{"formula": "MnFe4Al3", "sg": "P4/mmm", "case": "-2% uniaxial strain along [001]", "xc": "HISS", "remark": "doubtful: it relaxed to a cell whose proportions differ from the given one's by over 8%", "calculated VBM–CBM gap [eV]": 0.00}